Simulation summary

* ReMoW2Se8 in Imm2, orthorhombic: r²SCAN+D3(BJ) electronic DOS in a window of about ±0.4 eV centered on the Fermi energy 0.219 states/eV per atom
* Pt3CoIr4Sr8 in R3m, rhombohedral: rVV10 electronic DOS in a window of about ±0.4 eV centered on the Fermi energy 0.761 states/eV per atom, spin polarization near EF -13.67 %, largest atomic spin magnetic moment 1.361 Bohr magnetons
* CoMoV3Ti3 in R-3, rhombohedral: hybrid DFT (HSE06) electronic DOS in a window of about ±0.4 eV centered on the Fermi energy 0.669 states/eV per atom
* CdPb3S4 in I4/mmm, tetragonal: MS0 electronic DOS in a window of about ±0.4 eV centered on the Fermi energy 0.032 states/eV per atom
* PdTa2O6 in P42/mnm: DFT-PBEsol (remark: doubtful: a missing or small moment may come from starting with too little spin, or none) electronic DOS in a window of about ±0.4 eV centered on the Fermi energy 0.475 states/eV per atom
* WHfO4 in P4/nmm, tetragonal, (001) in-plane biaxial strain of +2%: DFT-PBEsol electronic DOS in a window of about ±0.4 eV centered on the Fermi energy 0.651 states/eV per atom, E_strain 15.97 meV per atom, mean in-plane stress σ∥ (positive = tensile) 12.97 GPa
* CdSiAs2 in Amm2, orthorhombic: PBEsol+D3(BJ) electronic DOS in a window of about ±0.4 eV centered on the Fermi energy 0.260 states/eV per atom
* Al10WTa in P312, trigonal: DFT-PBEsol electronic DOS in a window of about ±0.4 eV centered on the Fermi energy 0.380 states/eV per atom, G_VRH 93.22 GPa, Young's modulus E in the Hill approximation 223.8 GPa, elastic stiffness c11 237.3 GPa, elastic stiffness c12 63.50 GPa, elastic stiffness c13 63.41 GPa